formula  symmetry  system  functional  longitudinal speed of sound in a polycrystal [km/s]  transverse speed of sound in a polycrystal [km/s]  elastic Debye temperature [K]
L12 TiZn3  Pm-3m  on the lattice of TiPd3  SevenNet-l3i5 (machine-learned potential)  4.693  2.320  313.2